DFT (r2SCAN) gives an O atom (bonded to 2 In and 2 Zn; 3.35 Å from the defect) at interstitial H (charge -1; as a hydroxyl; nearest metals In at 2.5 Å, Zn at 2.5 Å, In at 2.8 Å, Ga at 2.9 Å and In at 3.0 Å) in amorphous InGaZnO4 of low density (4.75 g/cm³) (remark: not checked against measurements; a learned potential made the glass; metals trap two of the electrons, and in HSE06 such forms are almost never as stable as charge +1; without the cell's charged background, about 0.2 eV higher per unit of positive charge; with the core hole its sign may differ) an O 1s binding energy shift without final-state effects, relative to the O average in the defect-free film of 0.15 eV and an initial-state O 1s core-level binding energy shift relative to the same atom in the defect-free structure of -0.06 eV.
DFT (r2SCAN) predicts that an O atom (bonded to 3 In and 1 Ga; 2.94 Å from the defect) at an O vacancy (charge 0; the missing O was bonded to 3 In and 1 Zn; nearest metals In at 1.7 Å, In at 2.1 Å, Zn at 2.3 Å, In at 2.4 Å and Zn at 3.3 Å) in amorphous In-Ga-Zn-O (In:Ga:Zn = 4:1:1) (remark: not checked against measurements; a learned potential made the glass; it may ionize in a larger cell; with the core hole its sign may differ) has an O 1s binding energy shift without final-state effects, relative to the O average in the defect-free film of 0.22 eV and an initial-state O 1s core-level binding energy shift relative to the same atom in the defect-free structure of 0.07 eV.
DFT (r2SCAN) gives an O atom (bonded to 1 In and 2 Ga; 3.02 Å from the defect) at interstitial H (charge -1; as H on metal; nearest metals Ga at 1.5 Å, Ga at 2.2 Å, Ga at 2.8 Å, Ga at 3.1 Å and Ga at 3.7 Å) in a-In-Ga-O (cation ratio In:Ga = 1:2) (remark: not checked against measurements; a learned potential made the glass; usually not the lowest form at this charge; includes a lasting rearrangement of the glass; without the cell's charged background, about 0.2 eV higher per unit of positive charge; with the core hole its sign may differ) an O 1s binding energy shift without final-state effects, relative to the O average in the defect-free film of -0.17 eV and an initial-state O 1s core-level binding energy shift relative to the same atom in the defect-free structure of -0.28 eV.
DFT (r2SCAN) gives an O atom (bonded to 3 Ga; 3.89 Å from the defect) at interstitial H (charge +1; as a hydroxyl; nearest metals Ga at 2.3 Å, Ga at 2.4 Å, Ga at 2.4 Å, Ga at 2.8 Å and Ga at 3.0 Å) in am-Ga$_{2}$O$_{3}$ (remark: not checked against measurements; a learned potential made the glass; without the cell's charged background, about 0.2 eV higher per unit of positive charge; with the core hole its sign may differ) an O 1s binding energy shift without final-state effects, relative to the O average in the defect-free film of -0.05 eV and an initial-state O 1s core-level binding energy shift relative to the same atom in the defect-free structure of 0.11 eV.